crystal, symmetry, system, theory, remark, result, expt.
(11-20)-oriented HgCdSeTe surface, P3m1, thickness t = 8.8 Å, LDA, -, surface energy 0.26 J/m², -
NbTa2P3, P-62m, -, r²SCAN, -, density of states N(E) averaged over approximately EF ± 0.2 eV 0.161 states/eV per atom, -
Cu2SrSb2, P4/nmm, -, MACE-MPA-0 (machine-learned potential), -, cell volume per atom 23.0 A^3/atom, -
antimony tritelluride (Sb2Te3), Pnma, -, MACE-MPA-0+D3(BJ) (machine-learned potential), without LO-TO splitting, highest Γ-point phonon frequency 157 1/cm, Sb2Te3 (rhombohedral): highest zone-centre phonon = 165 cm⁻¹ (A1g mode)
Cd2SeTe, R3m, "substitutional Sb on the Se site, substitution level 1/7", r²SCAN, -, lattice parameter a 4.530 angstrom; c-axis length 21.89 angstrom; average of the 4 shortest interatomic distances from the doping site 2.820 angstrom; relative change in volume per atom 1.291 %, -
(11-20)-oriented SnNiAuIn surface, P3m1, thickness t = 6.2 Å, GGA-PBEsol, -, mean NN distance 2.575 angstrom; vertical distance between the film's topmost and bottommost nuclei 4.112 angstrom; minimum interatomic distance 2.540 angstrom, -
ZrHf, R-3m, -, GGA-PBE, -, E_f 0.06 eV per atom, -
(11-20)-oriented Ga2In3P3As2 surface, R3m, thickness t = 8.2 Å, GGA-PBEsol, -, mean NN distance 2.441 angstrom; vertical distance between the film's topmost and bottommost nuclei 7.189 angstrom; minimum interatomic distance 2.318 angstrom, -